DFT results

| Formula | System | Method | Remark | Result |
|---|---|---|---|---|
| low-density non-crystalline InGaZnO4 (mass density 4.75 g/cm³) | metal with a share of the trapped electrons at interstitial H (charge -1; with two electrons trapped on metals) | HSE06 ΔSCF on r2SCAN geometries | not checked against measurements; a learned potential made the glass; some sites may ionize in a larger cell; some sites aren't minima in HSE06; most sites include a lasting rearrangement of the glass; most sites are probably less stable than at charge +1 | 1-standard-deviation spread of the Ga 2p XPS chemical shift over the 6 sites at which that atom is gallium 0.25 eV |
| amorphous Ga-Zn oxide (Ga:Zn = 5:1) | metal atom (of those within 4 Å) whose 1s level changes most at interstitial H (charge +1) | HSE06 ΔSCF on r2SCAN geometries | not checked against measurements; a learned potential made the glass; some sites include a lasting rearrangement of the glass | 1-standard-deviation spread of the Ga 2p XPS chemical shift over the 22 sites at which that atom is gallium 0.28 eV; 1-standard-deviation spread of the Zn 2p XPS chemical shift over the 11 sites at which that atom is zinc 0.55 eV |